[B3LYP-D4/C-PCM with 12 explicit outer waters] aqueous [Y(H2PO4)(H2O)7]²⁺, square antiprismatic, singlet, ligand bound by 1 phosphoryl O, protonated at phosphoryl O ×2; ligand, in any protonation state: phosphate: mean bond length from Y to the ligand's phosphoryl O = 2.256 Å, mean bond length from Y to water = 2.436 Å, number of hydrogen bonds donated to the outer waters = 12, number of hydrogen bonds accepted from the outer waters = 4